Calculated properties

B3LYP-D4/C-PCM run on third transition state in the aqueous cleavage of the Zr-N bond of Zr(OH)3-NHZr(OH)3 (a cluster model of the oxidised surface of a nitride of Zr) by HF2⁻, 3 further explicit waters, etchant at 1 mol/L, a path on which the metal first binds the new group; at this point: Zr-N breaks finished: internuclear distance of the scissile Zr–N bond to the leaving group = 3.460 angstrom, magnitude of the unstable-mode frequency = 70 cm⁻¹